Relaxed structures from a DFT study of Cu at the coincidence interface of Ir(111) with N-terminated WC-type TaN(0001)

They can include metastable forms and reference structures, such as a clean host or a free molecule. Learned potentials proposed many of the starting structures, and made any amorphous part.

A periodic cell (CuIr93N52Ta39), relaxed in r2SCAN with the first 42 atoms held:
185
Lattice="10.8748 0 0 -5.4374 9.4178 0 -0.4424 0.3898 22.8331" pbc="T T T"
Ta 2.518 2.429 19.241
Ta 5.437 3.144 19.211
Ta 8.373 3.817 19.227
Ta 0.431 4.548 19.25
Ta 3.359 5.335 19.235
Ta 6.307 6.026 19.199
Ta -1.634 6.714 19.235
Ta -3.7 8.926 19.242
Ta 7.546 0.942 19.285
Ta -0.363 1.655 19.287
Ta 1.271 7.481 19.29
Ta 4.24 8.224 19.278
Ta -0.823 9.672 19.267
N 5.052 4.891 20.339
N -2.933 5.482 20.339
N 4.171 2.059 20.404
N 7.041 2.669 20.366
N -0.926 3.288 20.415
N 2.119 4.188 20.413
N -0.013 6.172 20.416
N 3.01 7.044 20.401
N 6.004 7.678 20.366
N -2.02 8.349 20.378
N 9.274 0.473 20.512
N 1.413 1.151 20.454
N 0.789 9.212 20.477
Ir 5.238 0.463 22.201
Ir -0.283 5.341 22.249
Ir -0.427 0.524 22.306
Ir 2.227 0.54 22.324
Ir 7.886 0.484 22.339
Ir 3.841 2.701 22.312
Ir 6.597 2.845 22.31
Ir -1.568 2.986 22.341
Ir 2.414 5.045 22.276
Ir 5.122 5.132 22.324
Ir -3.023 5.276 22.327
Ir 3.671 7.456 22.255
Ir -4.503 7.576 22.338
Ir -1.763 7.695 22.265
Ir 1.035 7.58 22.386
Ir 1.052 2.857 22.463
Ir -1.245 8.754 1.644
Ir 0.12 1.696 1.715
Ir 2.862 1.654 1.71
Ir 5.603 1.658 1.657
Ir 8.316 1.709 1.676
Ir 4.221 3.995 1.666
Ir 6.937 4.041 1.652
Ir -1.226 4.091 1.682
Ir 1.487 4.052 1.7
Ir -2.609 6.416 1.664
Ir 0.107 6.416 1.679
Ir 2.837 6.352 1.668
Ir 5.537 6.365 1.664
Ir -3.998 8.736 1.689
Ir 4.202 8.732 1.683
Ir 1.501 8.751 1.679
Ir 1.488 0.904 3.916
Ir 4.222 0.891 3.876
Ir 6.932 0.897 3.883
Ir 9.637 0.906 3.901
Ir 2.858 3.236 3.88
Ir 5.574 3.242 3.882
Ir 0.123 3.27 3.9
Ir 8.28 3.259 3.883
Ir -1.243 5.621 3.9
Ir 1.496 5.598 3.908
Ir 4.203 5.589 3.886
Ir 6.915 5.604 3.882
Ir 5.55 7.95 3.897
Ir -2.586 7.967 3.888
Ir 0.142 7.97 3.908
Ir 2.853 7.957 3.879
Ir 0.134 0.118 6.096
Ir 2.86 0.119 6.102
Ir 5.582 0.113 6.122
Ir 8.288 0.104 6.118
Ir -1.237 2.478 6.116
Ir 1.485 2.477 6.122
Ir 4.214 2.469 6.121
Ir 6.927 2.474 6.123
Ir -2.599 4.828 6.119
Ir 0.126 4.831 6.117
Ir 2.839 4.819 6.124
Ir 5.564 4.81 6.117
Ir -3.943 7.177 6.101
Ir -1.23 7.184 6.108
Ir 1.489 7.172 6.122
Ir 4.21 7.166 6.102
Ir 0.085 1.695 8.313
Ir 2.847 1.71 8.33
Ir 5.579 1.691 8.347
Ir 8.247 1.673 8.341
Ir 4.186 4.008 8.349
Ir 6.898 4.034 8.34
Ir -2.554 6.441 8.333
Ir 0.148 6.383 8.317
Ir 5.579 6.352 8.324
Ir 1.529 8.699 8.348
Ir 4.232 8.713 8.299
Ir -3.93 8.769 8.296
Ir -1.189 8.791 8.317
Ir -1.282 4.083 8.36
Ir 1.441 4.052 8.358
Ir 2.849 6.337 8.351
Ir -2.517 8.092 10.447
Ir 9.602 0.813 10.47
Ir 1.44 0.946 10.457
Ir 4.21 1.091 10.502
Ir 8.052 3.163 10.536
Ir -0.077 3.251 10.49
Ir 2.66 3.324 10.527
Ir 4.384 5.427 10.516
Ir 7.077 5.655 10.531
Ir -1.089 5.793 10.526
Ir 2.989 7.786 10.473
Cu 0.278 7.909 10.492
Ir 5.647 7.939 10.45
Ir 6.917 0.744 10.578
N -0.03 6.244 12.246
N 4.247 1.923 12.303
N 7.136 2.672 12.273
N 2.143 4.061 12.302
N 5.011 4.806 12.297
N -2.952 5.534 12.341
N 2.906 7.077 12.324
N 0.858 9.199 12.277
N 9.295 0.507 12.415
N 1.298 1.152 12.424
N -0.703 3.3 12.378
N 5.848 7.782 12.418
N -2.139 8.389 12.38
Ta 3.354 5.329 13.447
Ta 7.543 0.965 13.481
Ta 2.569 2.405 13.479
Ta 5.473 3.13 13.467
Ta 8.408 3.831 13.477
Ta 0.462 4.6 13.457
Ta 6.26 6.012 13.471
Ta -1.649 6.71 13.481
Ta 1.238 7.479 13.458
Ta 4.171 8.201 13.528
Ta -3.735 8.914 13.548
Ta -0.818 9.641 13.468
Ta -0.383 1.684 13.558
N 5.04 4.828 14.947
N 9.208 0.472 15.008
N 1.289 1.198 15.009
N 4.209 1.92 14.958
N 7.137 2.635 14.953
N -0.812 3.36 14.987
N 2.121 4.107 14.95
N -2.901 5.518 14.957
N 0.022 6.259 14.953
N 2.933 7 14.97
N 5.869 7.711 14.995
N -2.065 8.431 14.984
N 0.845 9.164 14.957
Ta 5.458 3.127 16.346
Ta 7.547 0.949 16.385
Ta -0.393 1.676 16.405
Ta 2.535 2.409 16.37
Ta 8.39 3.841 16.361
Ta 0.44 4.574 16.361
Ta 3.362 5.307 16.352
Ta 6.295 6.022 16.352
Ta -1.646 6.744 16.361
Ta 1.272 7.475 16.37
Ta 4.198 8.199 16.391
Ta -3.735 8.922 16.387
Ta -0.813 9.648 16.369
N 5.029 4.826 17.732
N -2.9 5.533 17.738
N 9.231 0.465 17.814
N 1.291 1.199 17.782
N 4.203 1.928 17.763
N 7.128 2.625 17.758
N -0.814 3.357 17.773
N 2.102 4.106 17.757
N 0.027 6.263 17.774
N 2.934 6.999 17.777
N 5.884 7.718 17.762
N -2.049 8.444 17.764
N 0.857 9.165 17.804

A periodic cell (CuIr93N52Ta39), relaxed in r2SCAN with the first 42 atoms held:
185
Lattice="10.8748 0 0 -5.4374 9.4178 0 -0.4424 0.3898 22.8331" pbc="T T T"
Ta 2.518 2.429 19.241
Ta 5.437 3.144 19.211
Ta 8.373 3.817 19.227
Ta 0.431 4.548 19.25
Ta 3.359 5.335 19.235
Ta 6.307 6.026 19.199
Ta -1.634 6.714 19.235
Ta -3.7 8.926 19.242
Ta 7.546 0.942 19.285
Ta -0.363 1.655 19.287
Ta 1.271 7.481 19.29
Ta 4.24 8.224 19.278
Ta -0.823 9.672 19.267
N 5.052 4.891 20.339
N -2.933 5.482 20.339
N 4.171 2.059 20.404
N 7.041 2.669 20.366
N -0.926 3.288 20.415
N 2.119 4.188 20.413
N -0.013 6.172 20.416
N 3.01 7.044 20.401
N 6.004 7.678 20.366
N -2.02 8.349 20.378
N 9.274 0.473 20.512
N 1.413 1.151 20.454
N 0.789 9.212 20.477
Ir 5.238 0.463 22.201
Ir -0.283 5.341 22.249
Ir -0.427 0.524 22.306
Ir 2.227 0.54 22.324
Ir 7.886 0.484 22.339
Ir 3.841 2.701 22.312
Ir 6.597 2.845 22.31
Ir -1.568 2.986 22.341
Ir 2.414 5.045 22.276
Ir 5.122 5.132 22.324
Ir -3.023 5.276 22.327
Ir 3.671 7.456 22.255
Ir -4.503 7.576 22.338
Ir -1.763 7.695 22.265
Ir 1.035 7.58 22.386
Ir 1.052 2.857 22.463
Ir -1.251 8.752 1.642
Ir 0.113 1.694 1.719
Ir 2.856 1.651 1.709
Ir 5.598 1.656 1.656
Ir 8.309 1.707 1.678
Ir 1.48 4.048 1.702
Ir 4.216 3.992 1.666
Ir 6.932 4.039 1.652
Ir -1.232 4.088 1.684
Ir 2.831 6.348 1.666
Ir -2.615 6.415 1.662
Ir 0.1 6.413 1.678
Ir 5.531 6.363 1.662
Ir -4.004 8.735 1.683
Ir 1.495 8.749 1.679
Ir 4.195 8.729 1.683
Ir 1.478 0.897 3.913
Ir 4.211 0.886 3.876
Ir 6.919 0.892 3.883
Ir 9.623 0.902 3.905
Ir 2.847 3.229 3.88
Ir 5.563 3.238 3.882
Ir 0.111 3.266 3.903
Ir 8.267 3.256 3.884
Ir -1.254 5.618 3.901
Ir 1.485 5.593 3.903
Ir 4.194 5.585 3.883
Ir 6.904 5.601 3.88
Ir 5.542 7.949 3.893
Ir -2.598 7.963 3.883
Ir 0.13 7.966 3.908
Ir 2.842 7.952 3.877
Ir 0.115 0.112 6.095
Ir 2.842 0.114 6.102
Ir 5.564 0.104 6.124
Ir -1.256 2.474 6.119
Ir 1.469 2.469 6.121
Ir 4.199 2.46 6.121
Ir 6.91 2.464 6.123
Ir -2.616 4.823 6.119
Ir 0.108 4.825 6.117
Ir 2.825 4.811 6.119
Ir 5.55 4.802 6.116
Ir -3.961 7.173 6.098
Ir -1.246 7.181 6.107
Ir 1.472 7.169 6.114
Ir 4.194 7.161 6.099
Ir 2.832 9.514 6.116
Ir 0.062 1.686 8.313
Ir 2.832 1.701 8.334
Ir 8.228 1.658 8.337
Ir 1.42 4.022 8.328
Ir 4.18 3.997 8.345
Ir 6.882 4.024 8.341
Ir 2.839 6.343 8.317
Ir 5.564 6.344 8.323
Ir -2.571 6.44 8.336
Ir 0.107 6.413 8.31
Ir 4.206 8.706 8.3
Ir -3.954 8.766 8.297
Ir -1.202 8.779 8.334
Ir 5.567 1.668 8.356
Ir -1.31 4.079 8.362
Ir 1.482 8.68 8.375
Cu 1.443 5.636 10.433
Ir -2.544 8.093 10.443
Ir 9.573 0.806 10.468
Ir 1.411 0.943 10.457
Ir 4.198 1.062 10.504
Ir 8 3.114 10.533
Ir -0.115 3.25 10.483
Ir 2.661 3.299 10.539
Ir 4.365 5.411 10.519
Ir 7.065 5.641 10.531
Ir -1.106 5.876 10.536
Ir 2.96 7.785 10.474
Ir 5.623 7.929 10.453
Ir 6.873 0.658 10.563
N 0.037 6.239 12.231
N 4.26 1.924 12.296
N 7.149 2.683 12.291
N 2.153 4.073 12.325
N 5.026 4.81 12.298
N -2.927 5.532 12.326
N 2.925 7.094 12.341
N 0.899 9.209 12.285
N 9.302 0.52 12.419
N 1.302 1.157 12.423
N -0.69 3.319 12.384
N 5.855 7.784 12.418
N -2.116 8.4 12.36
Ta -0.799 9.641 13.449
Ta 7.558 0.979 13.484
Ta 2.58 2.41 13.479
Ta 5.481 3.138 13.469
Ta 8.423 3.842 13.479
Ta 0.472 4.601 13.49
Ta 3.378 5.336 13.466
Ta 6.284 6.019 13.471
Ta -1.622 6.717 13.459
Ta 1.249 7.494 13.456
Ta 4.191 8.207 13.534
Ta -3.716 8.913 13.539
Ta -0.367 1.692 13.559
N 5.052 4.833 14.949
N 9.222 0.477 15.012
N 1.301 1.201 15.007
N 4.217 1.923 14.955
N 7.145 2.643 14.959
N -0.8 3.366 14.992
N 2.136 4.109 14.961
N -2.887 5.527 14.952
N 0.031 6.266 14.953
N 2.951 7.004 14.977
N 5.885 7.714 14.994
N -2.052 8.433 14.974
N 0.855 9.17 14.957
Ta 5.466 3.13 16.347
Ta 7.556 0.953 16.386
Ta -0.384 1.679 16.406
Ta 2.544 2.411 16.371
Ta 8.398 3.846 16.362
Ta 0.449 4.579 16.368
Ta 3.372 5.311 16.358
Ta 6.306 6.026 16.352
Ta -1.637 6.748 16.356
Ta 1.281 7.48 16.37
Ta 4.208 8.202 16.393
Ta -3.725 8.925 16.383
Ta -0.804 9.651 16.364
N 5.036 4.828 17.733
N -2.894 5.537 17.737
N 9.236 0.468 17.815
N 1.296 1.2 17.781
N 4.208 1.928 17.762
N 7.133 2.627 17.759
N -0.809 3.359 17.775
N 2.108 4.106 17.76
N 0.032 6.268 17.775
N 2.939 7.003 17.779
N 5.891 7.721 17.762
N -2.043 8.446 17.762
N 0.862 9.167 17.803

A periodic cell (CuIr92N52Ta39), relaxed in r2SCAN with the first 42 atoms held:
184
Lattice="10.8748 0 0 -5.4374 9.4178 0 -0.4424 0.3898 22.8331" pbc="T T T"
Ta 2.518 2.429 19.241
Ta 5.437 3.144 19.211
Ta 8.373 3.817 19.227
Ta 0.431 4.548 19.25
Ta 3.359 5.335 19.235
Ta 6.307 6.026 19.199
Ta -1.634 6.714 19.235
Ta -3.7 8.926 19.242
Ta 7.546 0.942 19.285
Ta -0.363 1.655 19.287
Ta 1.271 7.481 19.29
Ta 4.24 8.224 19.278
Ta -0.823 9.672 19.267
N 5.052 4.891 20.339
N -2.933 5.482 20.339
N 4.171 2.059 20.404
N 7.041 2.669 20.366
N -0.926 3.288 20.415
N 2.119 4.188 20.413
N -0.013 6.172 20.416
N 3.01 7.044 20.401
N 6.004 7.678 20.366
N -2.02 8.349 20.378
N 9.274 0.473 20.512
N 1.413 1.151 20.454
N 0.789 9.212 20.477
Ir 5.238 0.463 22.201
Ir -0.283 5.341 22.249
Ir -0.427 0.524 22.306
Ir 2.227 0.54 22.324
Ir 7.886 0.484 22.339
Ir 3.841 2.701 22.312
Ir 6.597 2.845 22.31
Ir -1.568 2.986 22.341
Ir 2.414 5.045 22.276
Ir 5.122 5.132 22.324
Ir -3.023 5.276 22.327
Ir 3.671 7.456 22.255
Ir -4.503 7.576 22.338
Ir -1.763 7.695 22.265
Ir 1.035 7.58 22.386
Ir 1.052 2.857 22.463
Ir -1.25 8.748 1.646
Ir 2.857 1.647 1.712
Ir 0.114 1.688 1.721
Ir 5.599 1.652 1.658
Ir 8.311 1.702 1.681
Ir 1.483 4.044 1.703
Ir 4.218 3.989 1.666
Ir 6.934 4.037 1.654
Ir -1.23 4.084 1.685
Ir 2.836 6.346 1.666
Ir -2.613 6.41 1.666
Ir 0.102 6.409 1.678
Ir 5.533 6.362 1.666
Ir -4.003 8.729 1.692
Ir 1.499 8.745 1.683
Ir 4.197 8.725 1.686
Ir 1.484 0.892 3.917
Ir 4.214 0.88 3.88
Ir 6.922 0.886 3.887
Ir 9.628 0.898 3.914
Ir 2.851 3.224 3.883
Ir 5.565 3.232 3.885
Ir 0.116 3.262 3.902
Ir 8.27 3.251 3.886
Ir -1.251 5.612 3.905
Ir 1.488 5.586 3.902
Ir 4.196 5.576 3.888
Ir 6.908 5.595 3.883
Ir 2.84 7.942 3.89
Ir 5.547 7.936 3.907
Ir -2.589 7.955 3.893
Ir 0.132 7.96 3.907
Ir -1.251 2.458 6.117
Ir 1.471 2.459 6.127
Ir 4.202 2.452 6.124
Ir 6.914 2.457 6.126
Ir -2.607 4.815 6.131
Ir 0.112 4.812 6.117
Ir 2.827 4.802 6.13
Ir 5.556 4.796 6.121
Ir 4.199 7.148 6.104
Ir -3.946 7.161 6.118
Ir -1.238 7.168 6.119
Ir 1.483 7.16 6.116
Ir -5.317 9.515 6.097
Ir -2.59 9.521 6.112
Ir 0.13 9.512 6.133
Ir 2.838 9.504 6.121
Ir 8.229 1.649 8.336
Ir 0.068 1.67 8.311
Ir 2.836 1.691 8.331
Ir 4.172 3.988 8.349
Ir 6.894 4.024 8.347
Ir 5.573 6.333 8.33
Ir 0.132 6.385 8.291
Ir 4.205 8.688 8.303
Ir -3.948 8.752 8.301
Ir 5.572 1.659 8.357
Ir 1.412 4.038 8.367
Ir -1.285 4.05 8.351
Ir 2.824 6.32 8.358
Ir -2.55 6.418 8.369
Ir 1.489 8.656 8.386
Ir -1.197 8.75 8.354
Ir 9.567 0.798 10.467
Ir 1.418 0.935 10.456
Ir 4.203 1.088 10.505
Ir 8.003 3.114 10.529
Ir -0.113 3.21 10.483
Ir 2.649 3.327 10.53
Ir 4.377 5.401 10.51
Ir 7.069 5.633 10.533
Ir 2.969 7.774 10.48
Ir 5.626 7.916 10.453
Ir -2.55 8.102 10.464
Ir 6.864 0.652 10.559
Cu -0.889 5.974 10.571
N 4.255 1.932 12.3
N 7.145 2.689 12.286
N 2.152 4.075 12.303
N 5.028 4.817 12.294
N -2.931 5.555 12.32
N 0.006 6.273 12.286
N 2.928 7.098 12.328
N 0.899 9.222 12.289
N 9.285 0.528 12.417
N 1.305 1.172 12.421
N -0.706 3.343 12.36
N 5.852 7.772 12.417
N -2.122 8.401 12.364
Ta 0.471 4.626 13.446
Ta 3.37 5.34 13.448
Ta 1.237 7.485 13.435
Ta 4.634 0.231 13.454
Ta 7.552 0.991 13.483
Ta -0.375 1.7 13.549
Ta 2.579 2.418 13.476
Ta 5.477 3.146 13.471
Ta 8.415 3.857 13.463
Ta 6.283 6.024 13.468
Ta -1.627 6.733 13.469
Ta 4.196 8.219 13.53
Ta -3.728 8.932 13.54
N 2.13 4.119 14.95
N 5.047 4.835 14.947
N 9.222 0.485 15.007
N 1.294 1.208 15.004
N 4.215 1.93 14.956
N 7.142 2.65 14.957
N -0.804 3.373 14.981
N -2.889 5.534 14.952
N 0.031 6.273 14.963
N 2.95 7.008 14.969
N 5.88 7.723 14.994
N -2.056 8.448 14.978
N 0.852 9.175 14.956
Ta 5.463 3.135 16.346
Ta 7.554 0.957 16.383
Ta -0.387 1.685 16.401
Ta 2.54 2.417 16.368
Ta 8.396 3.851 16.357
Ta 0.448 4.583 16.359
Ta 3.369 5.315 16.352
Ta 6.303 6.031 16.35
Ta -1.64 6.754 16.357
Ta 1.281 7.484 16.367
Ta 4.206 8.207 16.39
Ta -3.729 8.931 16.384
Ta -0.807 9.657 16.365
N 5.034 4.832 17.733
N -2.896 5.539 17.736
N 9.235 0.471 17.813
N 1.294 1.204 17.78
N 4.206 1.932 17.762
N 7.132 2.631 17.757
N -0.811 3.363 17.771
N 2.106 4.11 17.757
N 0.031 6.269 17.774
N 2.938 7.005 17.777
N 5.889 7.723 17.762
N -2.045 8.45 17.763
N 0.861 9.17 17.803

A periodic cell (CuIr93N52Ta39), relaxed in r2SCAN with the first 42 atoms held:
185
Lattice="10.8748 0 0 -5.4374 9.4178 0 -0.4424 0.3898 22.8331" pbc="T T T"
Ta 2.518 2.429 19.241
Ta 5.437 3.144 19.211
Ta 8.373 3.817 19.227
Ta 0.431 4.548 19.25
Ta 3.359 5.335 19.235
Ta 6.307 6.026 19.199
Ta -1.634 6.714 19.235
Ta -3.7 8.926 19.242
Ta 7.546 0.942 19.285
Ta -0.363 1.655 19.287
Ta 1.271 7.481 19.29
Ta 4.24 8.224 19.278
Ta -0.823 9.672 19.267
N 5.052 4.891 20.339
N -2.933 5.482 20.339
N 4.171 2.059 20.404
N 7.041 2.669 20.366
N -0.926 3.288 20.415
N 2.119 4.188 20.413
N -0.013 6.172 20.416
N 3.01 7.044 20.401
N 6.004 7.678 20.366
N -2.02 8.349 20.378
N 9.274 0.473 20.512
N 1.413 1.151 20.454
N 0.789 9.212 20.477
Ir 5.238 0.463 22.201
Ir -0.283 5.341 22.249
Ir -0.427 0.524 22.306
Ir 2.227 0.54 22.324
Ir 7.886 0.484 22.339
Ir 3.841 2.701 22.312
Ir 6.597 2.845 22.31
Ir -1.568 2.986 22.341
Ir 2.414 5.045 22.276
Ir 5.122 5.132 22.324
Ir -3.023 5.276 22.327
Ir 3.671 7.456 22.255
Ir -4.503 7.576 22.338
Ir -1.763 7.695 22.265
Ir 1.035 7.58 22.386
Ir 1.052 2.857 22.463
Ir -1.247 8.754 1.64
Ir 0.117 1.695 1.72
Ir 2.86 1.654 1.711
Ir 5.601 1.657 1.656
Ir 8.313 1.708 1.677
Ir 4.22 3.994 1.666
Ir 6.935 4.04 1.652
Ir -1.227 4.09 1.681
Ir 1.484 4.05 1.701
Ir 2.836 6.35 1.664
Ir -2.611 6.416 1.663
Ir 0.104 6.414 1.671
Ir 5.536 6.364 1.664
Ir -4 8.736 1.689
Ir 1.499 8.75 1.677
Ir 4.2 8.731 1.684
Ir 1.485 0.903 3.916
Ir 4.218 0.888 3.876
Ir 6.926 0.892 3.882
Ir 9.631 0.904 3.905
Ir 2.853 3.234 3.881
Ir 5.571 3.24 3.879
Ir 0.12 3.271 3.904
Ir 8.276 3.258 3.883
Ir -1.244 5.621 3.895
Ir 1.49 5.598 3.9
Ir 4.2 5.588 3.885
Ir 6.913 5.603 3.881
Ir 5.548 7.95 3.897
Ir -2.588 7.965 3.886
Ir 0.138 7.965 3.901
Ir 2.849 7.955 3.876
Ir 0.127 0.117 6.099
Ir 2.851 0.115 6.101
Ir -1.24 2.476 6.117
Ir 1.478 2.476 6.124
Ir 4.204 2.466 6.119
Ir 6.922 2.463 6.121
Ir -2.6 4.825 6.116
Ir 0.121 4.833 6.12
Ir 2.832 4.822 6.12
Ir 5.562 4.808 6.115
Ir -3.948 7.177 6.098
Ir -1.231 7.183 6.105
Ir 1.483 7.172 6.115
Ir 4.204 7.168 6.1
Ir 0.136 9.521 6.12
Ir 2.845 9.515 6.115
Ir 5.576 1.649 8.321
Ir 0.079 1.696 8.316
Ir 2.832 1.701 8.326
Ir 8.248 1.656 8.329
Ir 4.163 4.019 8.317
Ir 6.916 4.036 8.312
Ir -2.551 6.44 8.33
Ir 0.142 6.402 8.333
Ir 5.579 6.357 8.316
Ir 4.218 8.711 8.299
Ir -3.941 8.766 8.297
Ir -1.193 8.775 8.331
Ir -1.28 4.086 8.366
Ir 1.435 4.055 8.361
Ir 2.833 6.346 8.35
Ir 1.493 8.67 8.384
Cu 5.527 3.214 10.447
Ir -2.533 8.076 10.44
Ir 9.584 0.813 10.47
Ir 1.427 0.944 10.455
Ir 4.179 1.035 10.512
Ir 8.072 3.116 10.546
Ir -0.076 3.261 10.494
Ir 2.653 3.323 10.527
Ir 4.358 5.473 10.522
Ir 7.104 5.648 10.529
Ir -1.029 5.883 10.524
Ir 2.971 7.803 10.474
Ir 5.635 7.93 10.452
Ir 6.885 0.657 10.565
N -0.006 6.256 12.232
N 4.234 1.903 12.32
N 7.161 2.678 12.309
N 2.148 4.062 12.307
N 5.01 4.831 12.314
N -2.948 5.537 12.345
N 2.919 7.086 12.315
N 0.891 9.207 12.283
N 9.294 0.514 12.418
N 1.299 1.153 12.423
N -0.709 3.301 12.376
N 5.849 7.781 12.419
N -2.134 8.399 12.364
Ta 0.462 4.603 13.446
Ta 1.238 7.481 13.431
Ta 7.549 0.973 13.489
Ta 2.569 2.408 13.487
Ta 5.471 3.134 13.49
Ta 8.411 3.844 13.49
Ta 3.355 5.328 13.457
Ta 6.271 6.015 13.484
Ta -1.643 6.718 13.464
Ta 4.18 8.205 13.529
Ta -3.729 8.912 13.546
Ta -0.802 9.635 13.456
Ta -0.375 1.686 13.561
N 0.025 6.261 14.945
N 9.214 0.474 15.011
N 1.294 1.2 15.009
N 4.213 1.923 14.962
N 7.136 2.641 14.965
N -0.808 3.363 14.989
N 2.124 4.109 14.953
N 5.042 4.826 14.955
N -2.896 5.523 14.962
N 2.94 6.999 14.967
N 5.874 7.712 14.996
N -2.058 8.431 14.977
N 0.848 9.165 14.956
Ta 7.55 0.949 16.387
Ta -0.389 1.678 16.406
Ta 2.537 2.41 16.372
Ta 5.46 3.128 16.354
Ta 8.393 3.844 16.366
Ta 0.443 4.577 16.359
Ta 3.364 5.309 16.355
Ta 6.299 6.025 16.356
Ta -1.642 6.745 16.357
Ta 1.275 7.476 16.364
Ta 4.201 8.2 16.391
Ta -3.731 8.923 16.386
Ta -0.81 9.648 16.367
N 5.03 4.828 17.735
N -2.897 5.536 17.739
N 9.233 0.466 17.815
N 1.293 1.199 17.782
N 4.204 1.926 17.764
N 7.13 2.625 17.761
N -0.811 3.358 17.773
N 2.103 4.106 17.757
N 0.03 6.265 17.772
N 2.935 7.001 17.776
N 5.886 7.72 17.763
N -2.047 8.445 17.763
N 0.859 9.164 17.803

A periodic cell (CuIr92N52Ta39), relaxed in r2SCAN with the first 42 atoms held:
184
Lattice="10.8748 0 0 -5.4374 9.4178 0 -0.4424 0.3898 22.8331" pbc="T T T"
Ta 2.518 2.429 19.241
Ta 5.437 3.144 19.211
Ta 8.373 3.817 19.227
Ta 0.431 4.548 19.25
Ta 3.359 5.335 19.235
Ta 6.307 6.026 19.199
Ta -1.634 6.714 19.235
Ta -3.7 8.926 19.242
Ta 7.546 0.942 19.285
Ta -0.363 1.655 19.287
Ta 1.271 7.481 19.29
Ta 4.24 8.224 19.278
Ta -0.823 9.672 19.267
N 5.052 4.891 20.339
N -2.933 5.482 20.339
N 4.171 2.059 20.404
N 7.041 2.669 20.366
N -0.926 3.288 20.415
N 2.119 4.188 20.413
N -0.013 6.172 20.416
N 3.01 7.044 20.401
N 6.004 7.678 20.366
N -2.02 8.349 20.378
N 9.274 0.473 20.512
N 1.413 1.151 20.454
N 0.789 9.212 20.477
Ir 5.238 0.463 22.201
Ir -0.283 5.341 22.249
Ir -0.427 0.524 22.306
Ir 2.227 0.54 22.324
Ir 7.886 0.484 22.339
Ir 3.841 2.701 22.312
Ir 6.597 2.845 22.31
Ir -1.568 2.986 22.341
Ir 2.414 5.045 22.276
Ir 5.122 5.132 22.324
Ir -3.023 5.276 22.327
Ir 3.671 7.456 22.255
Ir -4.503 7.576 22.338
Ir -1.763 7.695 22.265
Ir 1.035 7.58 22.386
Ir 1.052 2.857 22.463
Ir -1.243 8.757 1.644
Ir 0.122 1.7 1.723
Ir 2.864 1.658 1.713
Ir 5.606 1.661 1.659
Ir 8.318 1.712 1.679
Ir 4.222 4 1.669
Ir 6.939 4.043 1.653
Ir -1.223 4.093 1.685
Ir 1.49 4.056 1.707
Ir -2.606 6.419 1.666
Ir 0.11 6.419 1.682
Ir 2.842 6.355 1.67
Ir 5.538 6.369 1.668
Ir -3.996 8.74 1.69
Ir 4.203 8.735 1.688
Ir 1.505 8.751 1.683
Ir 1.493 0.909 3.921
Ir 4.225 0.894 3.881
Ir 6.933 0.904 3.884
Ir 9.638 0.913 3.907
Ir 2.861 3.238 3.886
Ir 5.577 3.245 3.883
Ir 0.125 3.277 3.908
Ir 8.281 3.266 3.89
Ir -1.239 5.628 3.9
Ir 1.496 5.598 3.917
Ir 4.207 5.592 3.897
Ir 6.92 5.61 3.881
Ir -2.582 7.973 3.89
Ir 0.146 7.975 3.913
Ir 2.856 7.969 3.892
Ir 5.555 7.957 3.901
Ir 0.135 0.127 6.103
Ir 2.865 0.128 6.11
Ir 5.589 0.118 6.132
Ir 8.285 0.107 6.122
Ir -1.234 2.485 6.124
Ir 1.488 2.484 6.132
Ir 4.223 2.475 6.128
Ir 6.934 2.485 6.139
Ir -2.587 4.836 6.123
Ir 0.126 4.84 6.137
Ir 2.846 4.824 6.134
Ir 5.569 4.819 6.115
Ir -3.94 7.187 6.103
Ir -1.219 7.194 6.112
Ir 1.495 7.177 6.123
Ir 4.212 7.175 6.106
Ir 0.075 1.72 8.328
Ir 2.852 1.718 8.335
Ir 8.254 1.676 8.343
Ir 6.932 4.061 8.327
Ir 0.157 6.419 8.337
Ir 5.586 6.357 8.325
Ir -2.543 6.45 8.336
Ir 4.227 8.726 8.304
Ir -3.931 8.781 8.299
Ir -1.176 8.796 8.335
Ir 5.615 1.69 8.38
Ir 4.202 4.007 8.352
Ir -1.257 4.105 8.369
Ir 1.454 4.066 8.371
Ir 2.851 6.352 8.358
Ir 1.507 8.691 8.4
Ir 5.642 7.935 10.448
Ir -2.503 8.11 10.441
Ir 9.597 0.814 10.47
Ir 1.428 0.96 10.453
Ir 4.212 1.075 10.504
Ir -0.113 3.26 10.515
Ir 2.679 3.334 10.52
Ir 4.405 5.408 10.519
Ir 7.105 5.676 10.524
Ir -1.017 5.893 10.521
Ir 2.989 7.793 10.481
Ir 6.874 0.635 10.599
Cu 7.84 3.088 10.551
N -0.02 6.245 12.235
N 4.239 1.905 12.303
N 7.104 2.611 12.297
N 2.142 4.053 12.295
N 5.009 4.788 12.302
N -2.949 5.496 12.323
N 2.898 7.074 12.317
N 0.878 9.182 12.301
N 9.281 0.494 12.409
N 1.291 1.138 12.419
N -0.813 3.325 12.351
N 5.85 7.778 12.416
N -2.136 8.393 12.371
Ta 0.45 4.573 13.436
Ta 3.35 5.331 13.44
Ta 1.221 7.465 13.441
Ta 7.541 0.966 13.476
Ta -0.381 1.692 13.532
Ta 2.557 2.397 13.479
Ta 5.472 3.121 13.467
Ta 8.368 3.822 13.49
Ta 6.262 6.004 13.469
Ta -1.658 6.698 13.459
Ta 4.178 8.193 13.525
Ta -0.819 9.626 13.454
Ta -3.735 8.903 13.55
N 2.116 4.1 14.944
N 5.037 4.825 14.949
N 0.017 6.246 14.939
N 9.214 0.469 15.003
N 1.284 1.197 15.003
N 4.203 1.913 14.956
N 7.128 2.628 14.967
N -0.813 3.354 14.979
N -2.907 5.517 14.958
N 2.934 6.991 14.964
N 5.867 7.707 14.993
N -2.066 8.425 14.979
N 0.84 9.156 14.96
Ta 5.453 3.122 16.348
Ta 3.359 5.303 16.349
Ta 7.546 0.943 16.385
Ta -0.393 1.673 16.398
Ta 2.532 2.405 16.368
Ta 8.388 3.838 16.36
Ta 0.438 4.569 16.354
Ta 6.292 6.02 16.351
Ta -1.648 6.738 16.354
Ta 1.27 7.469 16.364
Ta 4.197 8.195 16.388
Ta -3.737 8.919 16.385
Ta -0.815 9.642 16.366
N 5.026 4.824 17.732
N -2.901 5.532 17.737
N 9.232 0.463 17.812
N 1.289 1.197 17.78
N 4.201 1.924 17.763
N 7.126 2.621 17.759
N -0.815 3.355 17.771
N 2.099 4.103 17.755
N 0.026 6.26 17.771
N 2.932 6.997 17.775
N 5.882 7.716 17.762
N -2.05 8.441 17.762
N 0.856 9.16 17.803
